Calculated properties

When the reaction Si-H* + HfCl4 → Si-Cl* + HfHCl3 on β-Si3N4(0001) with 6.0 Si-H and 6.0 NH per nm² (1.50 nm² cell) is calculated with r2SCAN+rVV10, the r(Si–Cl) for the bond formed, product structure is 2.09 angstrom.
We ran PBE0-D3(BJ) on gaseous B(nBu)Cl2 and found that its coordination bond length B-C, central atom to ligand is 1.556 angstrom, its coordination bond length B-Cl, central atom to ligand is 1.753 angstrom, its intrinsic atomic orbital partial charge on the central boron is 0.23 e and its q(B) of the central atom from Bader analysis is 2.02 e.
We ran LAK on r2SCAN geometries on an O atom (bonded to 2 In, 1 Ga and 1 Zn at 1.98 to 2.44 Å) in amorphous InGaZnO4 (cooled at 3 K/ps) (defect-free, quenched sample 4) (remark: such values missed their lab check; a learned potential made the glass) and found that its ¹⁷O C_Q is 2.39 MHz.
When a Ga atom (neighbours O at 1.85, 1.87 and 1.88 Å; nearest metal In at 3.25 Å; 1.88 Å from the defect) with the most spin in its sphere at an O vacancy (charge +1; the missing O was bonded to 2 In and 1 Ga; nearest metals Ga at 1.9 Å, In at 2.2 Å, In at 2.6 Å, In at 3.5 Å and In at 3.7 Å) in amorphous phase of In-Ga-Zn-O with 3:1:1 cation stoichiometry is calculated with r2SCAN meta-GGA (remark: not checked against measurements; a learned potential made the glass; it may ionize in a larger cell; this method's Ga and In couplings were 30 to 70% too small in two measured radicals; the isotropic part lacks core polarization; this form is never the stable one in HSE06), the A_iso(⁶⁹Ga) is 2261 MHz, the smallest-magnitude principal value of the ⁶⁹Ga hyperfine tensor is 2211 MHz, the principal ⁶⁹Ga HFCC (middle in magnitude) is 2213 MHz and the ⁶⁹Ga hyperfine tensor eigenvalue of greatest magnitude is 2358 MHz.
We ran RPBE on HF adsorbed on bare TiC(100) (coverage 0.82 per nm², reacted: split into F (on Ti) and H (on C), 1 F-H bond opened) (remark: the same calculation in r2SCAN+rVV10 missed its lab check; other products may be lower) and found that its adsorption energy with surface reaction, referenced to the gas-phase molecule (exothermic negative) is -1.23 eV.
When a surface O atom (bonded to Si, and to In of the adsorbate; 2.3 Å below the adsorbate-free surface's top heavy atom) beside reacted InMe3 (split into C2H6In (on O) and CH3 (on Si)) on amorphous SiO2 with a surface Si-CH3 density of 4.1 nm⁻² (coverage 0.69 × 10¹⁴ cm⁻²) is calculated with r2SCAN on r2SCAN+rVV10 geometries (remark: one small patch, and a learned potential made the glass; other products may be lower), the initial-state Bader charge of O (no core hole) is -1.48 e and the Bader charge on core-ionised O, counting the hole's positive charge is -0.85 e.
We ran r2SCAN on HSE06 geometries on a vacancy of Ge next to interstitial O in diamond-cubic Ge [Fd-3m] (at the measured lattice, charge -1, spin 1/2, about Cs symmetry, nucleus: Ge with 3 Ge at 2.46 to 2.55 Å, with the most spin) (remark: probably depends on the cell's size; sensitive to the k-mesh; the isotropic part lacks core polarization) and found that its isotropic hyperfine coupling A_iso of the ⁷³Ge nucleus is -210 MHz and its ⁷³Ge anisotropic hf coupling A_aniso (A∥ = A_iso + 2A_aniso) is -7.78 MHz.
When vacant O site in amorphous Ga2O3 (180-atom supercell, sample 5, E_F at the CBM, referenced to ½O2) is calculated with HSE06 (relaxed in HSE06) (remark: a learned potential made the glass; not checked against measurements), the E_form,min + E_mig (long-range), charge +2 is 5.31 eV.
We ran r2SCAN meta-GGA on interstitial H in amorphous In-Zn oxide (In:Zn = 1:2) (mean over sites, Fermi level at the conduction band minimum, against ½H2) (remark: a learned potential made the glass; not checked against measurements) and found that its E_form, charge state +1 is -1.13 eV.
We ran r2SCAN+rVV10 on an M-phase (P21/c) HfO2 (001) film with 6 layers of metal ions and vacuum on both sides (2×1 cell, bare, doped with 1 Al for Hf and 1 interstitial H per 53 Å² cell, dopants in the outermost cation layer) (remark: this method missed its lab check) and found that its Al segregation energy with respect to the middle of the slab (negative values favor segregation) is -2.276 eV per Al.
We ran PBE0-D3(BJ)//ωB97X-D3(BJ) on the gas-phase dissociative electron attachment e⁻ + InH3(NMe3) → InH2(NMe3) + H⁻ (remark: not checked against measurements) and found that its thermodynamic threshold (T = 0 K) is 2.47 eV.
We ran r2SCAN+rVV10 on a polar o-phase (Pca21) ZrO2 (101) film with 6 layers of metal ions and vacuum on both sides (polar direction c, 37 Å² surface cell with 1 H⁺ attached to the negative face and 1 OH⁻ to the positive face) (remark: not checked against measurements; sensitive to the arrangement of H; the k-mesh can miss a band edge) and found that its bulk-referenced electron affinity (positive polarization face) is 1.88 eV and its electron affinity from the bulk CBM at the negative polar surface is 1.89 eV.